Compound	Space group	Method	Enthalpy of formation [eV per atom]
AsSbTh	I4/mmm	DFT (r2SCAN)	-1.13
ellisite (AsS3Tl3)	-	DFT (r2SCAN)	-0.40
K2BaSbH	P4/mmm	r2SCAN+rVV10	-0.73
In2PH4I3	P3m1	rev-vdW-DF2	-0.21
CaO4SnSr	P2_1	DFT (r2SCAN)	-2.65
BaNi2P2	I4/mmm	r2SCAN+rVV10	-0.90
CFInN2	Pmmm	hybrid DFT (HSE06)	-0.64
CsO2Tl	I4/mcm	DFT (r2SCAN)	-0.91
AsORuY	P4/nmm	DFT (r2SCAN)	-2.06
Li2CaTa2O7	I4/mmm	hybrid DFT (HSE06)	-2.87
Hf2NZr	Cmmm	DFT (r2SCAN)	-1.04
BaSb2Tl2	P-6m2	r2SCAN+rVV10	-0.43